First-principles data

## interstitial H near the Al2O3/GaAs(001) interface, the GaAs being As-terminated, within the GaAs layer, 1.0 Å from GaAs–Al2O3 interface 2 at that layer's lower (001) face, As termination, bonding to 1 As at net charge +1 and 1 As at -1
TASK results
remark: one site in one model; the same calculation in HSE06 missed its lab check
+1/-1 CTL relative to the GaAs VBM: 0.93 eV